Calculated properties

[r2SCAN+rVV10] otherwise clean Si₀.₅Ge₀.₅(001)-2×1 with its in-plane lattice constant fixed to that of Si (strain −2.0%), reaction Cl* + H* → HCl(g) (recombinative desorption) at the two atoms of one dimer (Ge-Cl and Ge-H), A = 2.36 nm² per surface cell (remark: not checked against measurements; one random arrangement of the alloy; the reference surface relaxed to a lower form): reaction energy including product desorption = 1.87 eV, surface reaction energy excluding product desorption = 1.64 eV, E_des (product) = 0.23 eV